Calculated properties

Compound & Case & Theory & Remark & Quadrupolar coupling constant C$_{Q}$ for nitrogen-14 [MHz] & Voronoi spin population of the atom [electrons] \\
\hline
beta-silicon nitride & H$_\text{i}$-H$_\text{i}$ pair, charge -1, spin 1/2, about Cs symmetry, nucleus: N with 3 Si at 1.71 to 1.75 Å, 1.75 Å from the atom with the most spin, mean of 2 alike, the lower in isotropic coupling's size of 2 such & r²SCAN on HSE06 geometries & this charge is never the stable one & -2.31 & 0.038 \\